Q: What does GGA-PBEsol give for Ta(Cu) Σ3 (111)/[1-10] symmetric tilt grain boundary, bcc Ta host with Cu at the boundary (A = 0.76 nm² per solute) (remark: the same calculation in r2SCAN missed its lab check)?
A: The segregation energy from a substitutional site in bulk Ta (negative if bound) (most stable site) is -1.26 eV.